Within transition-state theory on optB88-vdW//r2SCAN+rVV10 (no better than guessing on published processes), the initial uptake of bis(cyclopentadienyl)dimethylhafnium with no inhibitor on bare Cu(111) versus methylated amorphous SiO$_{2}$ (a model of SiOCH), with 2.8 Si-CH$_{3}$ and 1.4 OH per nm² (precursor at 10 Pa) (remark: r2SCAN+rVV10 missed its lab check on sticking probabilities; first steps on ideal surfaces, not a film's selectivity; one patch of a glass that a learned potential made; the limits are for a further step that takes 1 s or no time; the slab may have a lower form; this approach missed its lab check on selectivity; uptake on Cu(111) may be too high) is found to have a lower bound on the base-10 logarithm of the uptake rate on Cu(111) relative to SiOCH at 150 °C of -10.5, a lower bound on the base-10 logarithm of the uptake rate on Cu(111) relative to SiOCH at 250 °C of -8.5, a lower bound on the base-10 logarithm of the uptake rate on Cu(111) relative to SiOCH at 350 °C of -7.0, an upper limit of the log10 uptake-rate ratio Cu(111)/SiOCH at 150 °C of -4.8, an upper limit of the log10 uptake-rate ratio Cu(111)/SiOCH at 250 °C of -3.7 and an upper limit of the log10 uptake-rate ratio Cu(111)/SiOCH at 350 °C of -2.9. an isolated pair of neutral Ti atoms (lowest electronic state found, classical scattering by the repulsive part of the potential, by centre-of-mass energy) was studied in scalar-relativistic MP2 (remark: not checked against measurements; less sure, as one determinant describes the pair poorly; far from CCSD(T), as second order isn't enough), where its elastic momentum-transfer cross section Q$_{m}$ at 100 eV equals 3.04 Å², its elastic momentum-transfer cross section Q$_{m}$ at 300 eV equals 1.83 Å², its elastic momentum-transfer cross section Q$_{m}$ at 1000 eV equals 0.972 Å² and its elastic momentum-transfer cross section Q$_{m}$ at 3000 eV equals 0.460 Å². The reaction O-H* + MoCl5 → O-MoCl4* + HCl at a full inhibitor layer of trimethoxy(propyl)silane (bound by Si(nPr)(OMe)3 + H* → SiC5H13O2* + CH4O; 1.8 per nm²), less one molecule per cell, on O-covered TiN(111) (1 ML O in the sites the next N layer would occupy), 1/3 of the O carrying H (1.62 nm² cell, gas at 10 Pa) was studied in transition-state theory on r2SCAN+rVV10 (remark: not checked against measurements; each molecule is taken to wait as the bound ion; with estimated vibrations), where its log10 of the backward rate constant (s⁻¹) at 400 °C equals 12.6, its E$_{a}$ for desorption of the gaseous product (Arrhenius, 400 °C) equals 0.82 eV, its log10 of the pre-exponential of the product desorption step in s⁻¹ at 400 °C equals 14.6, its decadic logarithm of the rate constant for release of the gaseous product from the surface in s⁻¹ at 400 °C equals 8.5 and its log10 of the reactive sticking probability at 400 °C equals 0.0. Within ωB97M-V//PBE0-D3(BJ), the gas-phase reaction Sb(OSiMe3)3 → Sb(OSiMe3)2 + OSiMe3 (remark: not checked against measurements) is found to have a ΔH$_{diss}$(298 K) of the bond of 400.7 kJ/mol, a reaction Gibbs energy, Δ$_{r}$G, at T = 298 K and p = 1 bar of 337 kJ/mol, a reaction Gibbs energy, Δ$_{r}$G, at T = 500 K and p = 1 bar of 291 kJ/mol and a reaction Gibbs energy, Δ$_{r}$G, at T = 700 K and p = 1 bar of 246 kJ/mol. Within one-shot HSE06 on r2SCAN+rVV10 orbitals and geometries, a free-standing (100) film of 3 cation layers cut from tetragonal (P42/nmc) Hf0.5Zr0.5O2 (indexed on a 3.6 × 3.6 × 5.2 Å cell, Hf and Zr in alternate planes, bare) (remark: not checked against measurements) is found to have an energy of the uncleaved crystal above the bulk monoclinic phase (space group P21/c) of 125.5 meV per cation. Within LAK with a full core hole on r2SCAN geometries, an O atom (neighbours In at 2.02 Å (which has 5 O), In at 2.15 Å (6 O), In at 2.17 Å (5 O)) in amorphous In2O3 (defect-free, quenched sample 2, 1 eV broadening, energy scale calibrated to ZnO's measured peak) (remark: such values missed their lab check; a learned potential made the glass) is found to have an O K-edge absorption onset at a cross section of 0.25 Mb of 531.15 eV, an O K-edge absorption centroid position in the 528–548 eV window of 538.10 eV, a 1st peak energy in O K-XANES (of 3 peaks) of 533.3 eV, an O K-edge NEXAFS peak energy (2nd peak out of 3) of 537.4 eV and an O K-edge absorption peak energy (3rd of 3 peaks) of 539.8 eV. the gas-phase ion-pair formation e⁻ + SeEtCl → SeCl⁻ + C2H5⁺ + e⁻ was studied in CCSD(T)//ωB97X-D3(BJ) (remark: not checked against measurements), where its 0 K thermochemical threshold energy equals 8.26 eV. Within LC-ωPBE-D3(BJ)/SMD//B3LYP-D4, Si–C scission (cluster: Si(OH)$_{3}$-CH$_{3}$, model for: low-k SiCOH, etchant: aq. F⁻) (3 further explicit waters, etchant at 1 mol/L, associative path) (remark: this method missed its lab check; the change with temperature is unreliable) is found to have a decadic logarithm of the Eyring–Polanyi rate per bond in s⁻¹ at 80 °C with etchant at 1 mol dm⁻³ of -14.4. the aqueous cleavage of the Si-C bond of SiF3-CH2SiH3 (a cluster model of SiC or SiCO) by HF2⁻ (3 further explicit waters, etchant at 1 mol/L, associative path) was studied in ωB97M-V/C-PCM//B3LYP-D4 (remark: this method missed its lab check), where its free energy of activation ΔG$_{act}$ (25 °C, max. rise from reactants or any prior minimum) equals 112.0 kJ/mol and its decadic logarithm of the Eyring–Polanyi rate per bond in s⁻¹ at 25 °C with etchant at 1 mol dm⁻³ equals -6.8. Within ωB97X-D3(BJ), gaseous MoO(OSiH2OSiH2OSiH2Cl)Cl3 is found to have a molecular dipole moment of 2.76 D. Ni substituting for Al at the metastable form of the coincidence interface of NiAl(110) with N-terminated wurtzite AlN(000-1) (one antisite atom per 0.93 nm², matched at 8:11 surface cells, rotated by 12.4°, AlN strained by 3.7% and -2.7%) was studied in DFT (PBEsol) (remark: not checked against measurements; an idealized interface, with no sites tried inside the AlN; the clean interface may be only metastable), where its E$_{seg}$,min (from a substitutional site in bulk NiAl, negative if bound) equals -0.51 eV. a neutral Br atom interacting with a second neutral Br atom in vacuum (lowest electronic state found, spin-unrestricted) was studied in scalar-relativistic r2SCAN, where its ⟨S^2⟩ at 2.2 Å separation equals 0.00. Within rev-vdW-DF2, pseudomorphic Au on Fe(100) (remark: the same calculation in r2SCAN+rVV10 missed its lab check on wetting) is found to have a formation energy per atom of monolayer 1 relative to the unstrained bulk metal (negative = wetting) of -0.67 eV, an energy per atom to add ML 2, referenced to strain-free bulk metal of 0.01 eV, an energy per atom to add ML 3, referenced to strain-free bulk metal of 0.04 eV, a first-monolayer wetting energy per unit area relative to the bulk metal (negative = wetting) of -1.36 J/m², a monolayer binding energy per adatom, relative to atoms in vacuum, for the first ML (> 0 if bound) of 4.04 eV and a subsurface burial energy of the first monolayer, per atom (negative if burial is favored) of 1.18 eV. Within scalar-relativistic r2SCAN, an isolated pair of neutral F and Kr atoms (lowest electronic state found) is found to have an energy of the highest occupied orbital at an internuclear distance of 0.45 Å of -4.63 eV, an energy of the highest occupied orbital at an internuclear distance of 0.5 Å of -4.43 eV, an energy of the highest occupied orbital at an internuclear distance of 0.6 Å of -3.62 eV, an energy of the highest occupied orbital at an internuclear distance of 0.7 Å of -3.17 eV, an energy of the highest occupied orbital at an internuclear distance of 0.8 Å of -2.93 eV and an energy of the highest occupied orbital at an internuclear distance of 0.9 Å of -2.79 eV. Within ωB97X-D3(BJ), the gas-phase reaction Ru(C2H5)Cp(CO)2 + SiH3OH → Ru(OSiH3)Cp(CO)2 + C2H6 (second reactant: a molecular model of a lone silanol, in its smallest model; surface modeled: silica) is found to have a ΔS‡ (298 K, 1 bar, singlet path, vs. separated reactants) of -169.6 J/(mol K) and a ZPE(TS) − ΣZPE(isolated reactants) for the singlet path of -9.3 kJ/mol. The reaction O-H* + MoO2Cl2 → O-MoOCl2(OH)* at a full inhibitor layer of aniline (bound by aniline + OH* → C6H6N* + H2O; 3.9 per nm²), less one molecule per cell, on OH-terminated amorphous Ta$_{2}$O$_{5}$ (4.7 OH nm⁻²) (1.27 nm² cell) was studied in r2SCAN+rVV10 (remark: not checked against measurements; an unconfirmed saddle; one patch of a glass that a learned potential made; the slab has a lower form), where its apparent activation energy relative to the separated reactants equals 0.29 eV, its E$_{TS}$ − E$_{IS}$, with the adsorbed state as initial state (IS) equals 0.95 eV and its ΔE‡ shift of the TS level by the inhibitor (inhibited − uninhibited, best site on each) equals 1.94 eV. Within harmonic transition-state theory on r2SCAN+rVV10//rev-vdW-DF2, the reaction TaH2Cp2* → TaH2(Cp)* + (Cp)* on Si-terminated TaSi2(10-12) (remark: the same calculation in rev-vdW-DF2 missed its lab check on barriers; the barrier may be far too high, as the path may not begin at the reactant's lowest pose) is found to have a log10 k$_{fwd}$ (s⁻¹) at 200 °C of -1.4, a log10 k$_{fwd}$ (s⁻¹) at 300 °C of 1.2 and a log10 k$_{fwd}$ (s⁻¹) at 400 °C of 3.0. the reaction SiHF2* → SiF2* + H* on Si-terminated CoSi2(111) was studied in RPBE//rev-vdW-DF2 (remark: not checked against measurements), where its energy change of the surface reaction, each species adsorbed on its own equals -0.15 eV. An ordered monolayer of the amine C10H6F17N (R-NH2 → RNH2*, R = 1H,1H,2H,2H-perfluorodecyl) on HfO$_{2}$(001) (monoclinic, clean surface) (1.9 molecules per nm², 1 per cell) was studied in r2SCAN+rVV10 on rev-vdW-DF2 geometries (remark: this kind of calculation missed its lab check; such changes were mostly too negative), where its change in work function after coating, taken as the vacuum-level step with band bending neglected equals -0.65 eV. Within r2SCAN+rVV10, isopropoxodimethylaluminium adsorbed on a full inhibitor layer of butanethiol (bound by BuSH → C4H9S* + ½ H2; 6.1 per nm²) on clean (111) surface of copper (1.48 nm² cell) (remark: not checked against measurements) is found to have an energy of molecular adsorption, with negative values meaning bound of -0.38 eV. Within PBE0-D3(BJ)//ωB97X-D3(BJ), H⁺ fragment ion production via e⁻ + GaH$_{3}$ → GaH$_{2}$ + H⁺ + 2e⁻ in the gas phase (remark: not checked against measurements) is found to have a 0 K thermochemical threshold energy of 16.91 eV. CH3C(CH2)CH3 adsorbed on Si-terminated Mo3Si(110) was studied in rev-vdW-DF2, where its max. C-C bond length (adsorbate) equals 1.50 Å. Within LAK on r2SCAN geometries, an In atom (with a share of the trapped electrons; neighbours O at 2.05, 2.12 and 2.13 Å; nearest metal In at 2.84 Å; 2.87 Å from the defect) at interstitial H (charge -1; as a hydroxyl; nearest metals In at 2.6 Å, In at 2.7 Å, In at 2.8 Å, In at 2.9 Å and In at 3.1 Å) in amorphous In-Ga-O with In:Ga = 3:1 (remark: such values missed their lab check, which had only other elements; a learned potential made the glass; it may ionize in a larger cell; metals trap two of the electrons, and in HSE06 such forms are almost never as stable as charge +1; the sign means little, as η is near 1) is found to have an indium-115 quadrupolar coupling C_Q of 196 MHz and an electric-field-gradient (EFG) asymmetry η of 0.88. aqueous [VOF(OH)(H2O)3]⁺ (distorted octahedral, singlet) was studied in B3LYP-D4/C-PCM with no outer waters, where its distance from the most positive H to its bonded O atom equals 0.973 Å, its zero-point energy (ZPE) equals 248.7 kJ/mol and its CN of V equals 6.